First-principles data

## Mn3Pd4Ge (I4/mmm)
r2SCAN results
shortest Mn–Pd bond length: 2.69 Å
shortest Pd–Ge bond length: 2.69 Å

## Sr4Nb3O10 (I4/mmm)
r2SCAN results
shortest Nb–O bond length: 2.00 Å
shortest Sr–O bond length: 2.42 Å

## Sc4Mg5Pd2 (P2/m)
r2SCAN results
shortest Sc–Pd bond length: 2.68 Å
shortest Mg–Pd bond length: 2.83 Å
shortest Mg–Mg distance: 2.91 Å

## C9H21Cl2N3OPt (P-1)
r²SCAN+rVV10 results
shortest N–H bond length: 1.02 Å
shortest H–C bond length: 1.09 Å
shortest C–O bond length: 1.24 Å
shortest N–C bond length: 1.34 Å
shortest N–Pt bond length: 2.04 Å
shortest Pt–Cl bond length: 2.33 Å

## CoPd5Pt6 (Immm)
r2SCAN results
shortest Pd–Pt bond length: 2.70 Å
shortest Co–Pt bond length: 2.72 Å
shortest Pd–Pd distance: 2.73 Å
shortest Pt–Pt distance: 2.74 Å

## Rb2Mg3NpF12 (R-3m)
r²SCAN+U results
shortest Mg–F bond length: 1.94 Å
shortest Np–F bond length: 2.25 Å
shortest Rb–F bond length: 2.81 Å

## TlPuCl5 (C2/c)
r²SCAN+U results
shortest Pu–Cl bond length: 2.54 Å
shortest Tl–Cl bond length: 3.21 Å

## Eu2Zn2P3 (C2/m)
r2SCAN results
shortest P–P distance: 2.29 Å
shortest Zn–P bond length: 2.41 Å
shortest Eu–P bond length: 2.93 Å